Calculated properties

We ran r²SCAN+rVV10 on TlVOF$_{4}$ (space group C2) and found that its net spin moment is 0.0 μB per atom.